compound & case & method & remark & result \\
\hline
GaSb-I & Sb antisite on the Ga site, total spin moment of 1 μB in the +1 charge state and 0 μB in the 0 charge state & r2SCAN & one charge would lose its carrier to a band; such values missed their lab check & full width at half maximum of the emission band at 0 K for hole capture at charge 0 0.06 eV \\
Al(CH$_3$)Cl* → Al(CH$_3$)* + Cl* on Al/Ru-terminated RuAl(110) & - & optB88-vdW//rev-vdW-DF2 & the same calculation in rev-vdW-DF2 missed its lab check & energy barrier for the surface reaction from the adsorbed initial state 0.09 eV \\